Calculated properties

At the ωB97M-V//ωB97X-D3(BJ) level, the gas-phase dissociation V(OMe)2⁻ → V(OMe) + OCH3⁻ (remark: not checked against measurements) shows a dissociation energy at 0 K of 3.63 eV.
At the ωB97M-V//ωB97X-D3(BJ) level, gas-phase cleavage of SeCl(SH)⁺ into SeCl and SH with charge retention on SH (remark: not checked against measurements) shows a dissociation energy at 0 K of 3.80 eV.
According to ωB97M-V//ωB97X-D3(BJ), the gas-phase dissociation Al(OAc)3⁺ (rearranged) → Al(OAc)2 + OAc⁺ (rearranged) (remark: not checked against measurements) has a dissociation energy at 0 K of 4.17 eV.
At the ωB97M-V//ωB97X-D3(BJ) level, removal of one neutral fluorine atom from CoOF$_2$⁺ in vacuum to leave CoOF⁺ (remark: not checked against measurements; unsure, as CCSD(T) disagrees; spin-contaminated; lacks the spin-orbit correction; a ground state's spin is unsure) shows a dissociation energy at 0 K of 2.28 eV.